First-principles data

[DFT-PBE] double perovskite Cs2AgAsCl6, +2.4% uniaxial strain along [001], other dimensions held: average nearest-neighbour interatomic distance = 2.801 Å, shortest Cs–X distance (X in the first shell) = 3.738 Å, longest Cs bond length in the first coordination shell = 3.781 Å
[DFT-PBE] InAlAsSb in Pmm2, -1.2% biaxial strain in the (001) plane: lattice parameter a = 4.293 Å, cell length b = 4.334 Å, c-axis lattice parameter = 6.258 Å, crystal density = 4.827 g/cm³, average nearest-neighbour interatomic distance = 2.601 Å, shortest As–X distance (X in the first shell) = 2.533 Å
[PET-OMAD-S (machine-learned potential)] HfTa2Nb2C5 in Cm: lowest zone-center optical phonon frequency (negative if imaginary) = 109.9 cm^-1
[DFT (LDA)] TiSi3Ge4 in P-43m: lowest zone-center optical phonon frequency (negative if imaginary) = 67.57 cm^-1
[DFT-PBEsol] NiIBr, two-dimensional crystal, +4% biaxial strain in its plane: average nearest-neighbour interatomic distance = 2.625 Å, separation of the outermost nuclei along the surface normal = 2.748 Å, shortest I–X distance (X in the first shell) = 2.677 Å, longest I bond length in the first coordination shell = 2.677 Å
[DFT-PBEsol] Al4SbPAs2 in Pm: lowest zone-center optical phonon frequency (negative if imaginary) = 52.55 cm^-1
[DFT (LDA)] pyrite-type NiS2 in Pa-3, +2% biaxial strain in the (001) plane, other dimensions held: near-Fermi-level density of states (DOS, window half-width ≈ 0.4 eV) = 0.698 states/eV per atom, total energy per atom referenced to zero strain = 9.803 meV/atom, average in-plane stress (tensile positive) = 5.362 GPa
[MACE-MPA-0 (machine-learned potential)] Cd5Zn5S2Te8 in Cm: heat of formation = -0.49 eV per atom